When a randomly mixed alloy of Ca4Bi1.467P0.533O (I4/mmm, tetragonal) is calculated with HSE06, the energy gap Eg from the VBM to the CB valley at k ≈ (0, 0, 0.48) is 1.72 eV.
When a random alloy of BaMo0.9W0.1O4 (I41/a) is calculated with HSE06, the Eg to the CB edge at the BZ-boundary k-point (0, 0, 1) is 5.67 eV, the energy gap Eg from the VBM to the CB valley at k ≈ (0.38, 0.36, 1) is 5.72 eV and the energy gap Eg from the VBM to the CB valley at k ≈ (0.3, 0.06, 1) is 5.84 eV.
When a randomly mixed alloy of In1.5Al2.5C3 (R-3m, rhombohedral) is calculated with HSE06, the Eg to the CB edge at the BZ-boundary k-point (0.5, 0, 0.5) is 1.78 eV.
We ran HSE06 on a random alloy of LuNb0.75Ta0.25O4 (C2/c) and found that its Eg to the CB edge at the BZ-boundary k-point (0, 1, 0) is 5.30 eV, its energy gap Eg from the VBM to the CB valley at k ≈ (0.01, 0.2, 0.35) is 5.37 eV, its energy gap Eg from the VBM to the CB valley at k ≈ (0.2, 1, −0.14) is 5.41 eV and its energy gap Eg from the VBM to the CB valley at k ≈ (0.59, 0, −0.61) is 5.58 eV.
We ran HSE06 on a randomly mixed alloy of LuTa0.1Nb0.9O4 (C2/c, monoclinic) and found that its Eg to the CB edge at the BZ-boundary k-point (0, 1, 0) is 5.28 eV, its energy gap Eg from the VBM to the CB valley at k ≈ (0.01, 0.2, 0.35) is 5.30 eV, its energy gap Eg from the VBM to the CB valley at k ≈ (0.2, 1, −0.14) is 5.40 eV and its energy gap Eg from the VBM to the CB valley at k ≈ (0.59, 0, −0.61) is 5.59 eV.
When a random alloy of InTa0.75Nb0.25O4 (P2/c) is calculated with HSE06, the energy gap Eg from the VBM to the CB valley at k ≈ (0.23, 0, −0.4) is 5.17 eV, the Eg to the CB edge at the BZ-boundary k-point (0, 0.5, 0) is 5.23 eV, the energy gap Eg from the VBM to the CB valley at k ≈ (0.04, 0.5, −0.13) is 5.29 eV and the energy gap Eg from the VBM to the CB valley at k ≈ (0.27, 0.5, −0.36) is 5.32 eV.
We ran HSE06 on a random alloy of Ba0.5Sr0.5S3 (P-421m) and found that its energy gap Eg from the VBM to the CB valley at k ≈ (0, 0, 0.13) is 2.54 eV.
We ran HSE06 on a randomly mixed alloy of CuAlSe0.75S1.25 (I-42d, tetragonal) and found that its Eg to the CB edge at the BZ-boundary k-point (0, 0, 1) is 3.08 eV.
When a random alloy of Ge0.107Sn0.893S (Pnma) is calculated with HSE06, the energy gap to the conduction band edge at the Γ point is 1.52 eV, the energy gap Eg from the VBM to the CB valley at k ≈ (0, 0.38, 0.22) is 1.56 eV and the energy gap Eg from the VBM to the CB valley at k ≈ (0, 0.48, 0.09) is 1.64 eV.
We ran HSE06 on a randomly mixed alloy of Cu2MgSiSe1.5S2.5 (Pmn21, orthorhombic) and found that its energy gap Eg from the VBM to the CB valley at k ≈ (0, 0, 0.39) is 2.95 eV.
When a randomly mixed alloy of Bi0.5Sb1.5Se3 (Pnma, orthorhombic) is calculated with HSE06, the energy gap Eg from the VBM to the CB valley at k ≈ (0.27, 0.29, 0) is 1.61 eV, the energy gap Eg from the VBM to the CB valley at k ≈ (0, 0.14, 0) is 1.61 eV and the Eg to the CB edge at the BZ-boundary k-point (0.5, 0, 0) is 1.67 eV.
When a random alloy of CdGe0.875Si0.125P2 (I-42d) is calculated with HSE06, the Eg to the CB edge at the BZ-boundary k-point (0.5, 0.5, 0) is 2.02 eV.
When a random alloy of Cu2ZnSn0.625Ge0.375S4 (I-4) is calculated with HSE06, the Eg to the CB edge at the BZ-boundary k-point (0.5, 0.5, 0) is 1.82 eV.
When a randomly mixed alloy of B0.222Al3.778C3 (R-3m, rhombohedral) is calculated with HSE06, the Eg to the CB edge at the BZ-boundary k-point (0, 0.5, 1) is 2.27 eV.
We ran HSE06 on a randomly mixed alloy of La3Nb0.7Sb0.3O7 (Cmcm, orthorhombic) (remark: The cell didn't keep the structure that is given, since the atoms of one kind of site moved 0.17 Å together, so its values are those of a distorted form) and found that its Eg to the CB edge at the BZ-boundary k-point (0.5, 0.5, 0) is 4.58 eV, its energy gap Eg from the VBM to the CB valley at k ≈ (0.67, 0, 0) is 4.65 eV and its energy gap Eg from the VBM to the CB valley at k ≈ (0, 0.29, 0) is 4.70 eV.
When a randomly mixed alloy of MgSe0.111Te0.889 (F-43m, cubic) is calculated with HSE06, the X-point conduction-band edge relative to the top of the valence band is 3.52 eV.
We ran HSE06 on a randomly mixed alloy of Sc0.35Ga0.65TaO4 (P2/c, monoclinic) and found that its energy gap Eg from the VBM to the CB valley at k ≈ (0.12, 0, 0.36) is 5.47 eV, its Eg to the CB edge at the BZ-boundary k-point (0, 0.5, 0) is 5.72 eV, its energy gap Eg from the VBM to the CB valley at k ≈ (0.29, 0.49, 0.35) is 5.77 eV, its energy gap Eg from the VBM to the CB valley at k ≈ (0.05, 0.5, 0.34) is 5.78 eV and its energy gap Eg from the VBM to the CB valley at k ≈ (0.36, 0, −0.39) is 5.85 eV.
We ran HSE06 on a randomly mixed alloy of SrMg2Sb1.476As0.524 (P-3m1, trigonal) and found that its energy gap Eg from the VBM to the CB valley at k ≈ (0, 0.42, 0.38) is 1.82 eV.
When a randomly mixed alloy of YTa0.65Nb0.35O4 (C2/c, monoclinic) is calculated with HSE06, the energy gap Eg from the VBM to the CB valley at k ≈ (0.01, 0.11, 0.35) is 5.42 eV, the energy gap Eg from the VBM to the CB valley at k ≈ (0, 0.85, 0) is 5.49 eV, the energy gap Eg from the VBM to the CB valley at k ≈ (0.77, 0, −0.37) is 5.52 eV and the energy gap Eg from the VBM to the CB valley at k ≈ (0.21, 1, −0.29) is 5.57 eV.
We ran HSE06 on a randomly mixed alloy of Cu2ZnSn0.75Ge0.25S4 (I-4, tetragonal) and found that its Eg to the CB edge at the BZ-boundary k-point (0.5, 0.5, 0) is 1.79 eV.
When a randomly mixed alloy of Tb0.75Lu0.25VO4 (I41/amd, tetragonal) is calculated with HSE06 (remark: 4f levels left out), the energy gap Eg from the VBM to the CB valley at k ≈ (0, 0, 0.2) is 4.65 eV.
We ran HSE06 on a randomly mixed alloy of In0.9Ga0.1TaO4 (P2/c, monoclinic) and found that its energy gap Eg from the VBM to the CB valley at k ≈ (0.29, 0.49, 0.35) is 5.54 eV, its Eg to the CB edge at the BZ-boundary k-point (0, 0.5, 0) is 5.61 eV and its energy gap to the conduction band edge at the Γ point is 5.70 eV.
When a randomly mixed alloy of ScTa0.1Nb0.9O4 (P2/c, monoclinic) is calculated with HSE06, the energy gap Eg from the VBM to the CB valley at k ≈ (0.44, 0, 0.47) is 5.25 eV, the energy gap Eg from the VBM to the CB valley at k ≈ (0.33, 0, 0.37) is 5.28 eV, the energy gap Eg from the VBM to the CB valley at k ≈ (0, 0.5, 0.33) is 5.33 eV, the energy gap Eg from the VBM to the CB valley at k ≈ (0.49, 0.5, 0.25) is 5.34 eV, the energy gap Eg from the VBM to the CB valley at k ≈ (0.37, 0, 0.05) is 5.49 eV and the energy gap Eg from the VBM to the CB valley at k ≈ (0.49, 0.31, 0.03) is 5.51 eV.
We ran HSE06 on a randomly mixed alloy of Ga0.75In0.25Se (P63/mmc, hexagonal) and found that its band gap from the valence band maximum to the conduction band edge at M is 1.81 eV.
When a randomly mixed alloy of Hf0.125Ti0.875O2 (Pbca, orthorhombic) is calculated with HSE06, the energy gap Eg from the VBM to the CB valley at k ≈ (0.32, 0.04, 0) is 4.11 eV.
When a randomly mixed alloy of Mg0.75Zn0.25GeAs2 (I-42d, tetragonal) is calculated with HSE06, the Eg to the CB edge at the BZ-boundary k-point (0.5, 0.5, 0) is 1.67 eV.
We ran HSE06 on a randomly mixed alloy of Al0.75Ga1.25Se3 (Cc, monoclinic) and found that its energy gap Eg from the VBM to the CB valley at k ≈ (0.36, 1, −0.37) is 2.66 eV, its Eg to the CB edge at the BZ-boundary k-point (0.5, 0.5, −0.5) is 2.76 eV and its Eg to the CB edge at the BZ-boundary k-point (0, 1, 0) is 2.94 eV.
When a random alloy of B0.967Ga0.033P (P63mc) is calculated with HSE06, the band gap from the valence band maximum to the conduction band edge at M is 1.87 eV.
When a random alloy of Ba0.095Pb0.905TiO3 (P4mm) is calculated with HSE06, the gaps to the conduction edge at other points (Z) is 3.13 eV.
When a randomly mixed alloy of Bi3SbGeTe7 (P-3m1, trigonal) is calculated with HSE06, the band gap from the valence band maximum to the conduction band edge at L is 1.03 eV, the energy gap Eg from the VBM to the CB valley at k ≈ (0.34, 0, 0.32) is 1.09 eV and the energy gap Eg from the VBM to the CB valley at k ≈ (0, 0.15, 0.13) is 1.13 eV.
When a randomly mixed alloy of Ga0.508In0.492P (F-43m, cubic) is calculated with HSE06, the band gap from the valence band maximum to the conduction band edge at L is 2.29 eV, the energy gap Eg from the VBM to the CB valley at k ≈ (0.85, 0, 0) is 2.31 eV and the energy gap Eg from the VBM to the CB valley at k ≈ (0.39, 0.39, 0.39) is 2.36 eV.
We ran HSE06 on a randomly mixed alloy of BaW0.25Mo0.75O4 (I41/a, tetragonal) and found that its Eg to the CB edge at the BZ-boundary k-point (0, 0, 1) is 5.74 eV, its energy gap Eg from the VBM to the CB valley at k ≈ (0.38, 0.36, 1) is 5.79 eV and its energy gap Eg from the VBM to the CB valley at k ≈ (0.3, 0.06, 1) is 5.85 eV.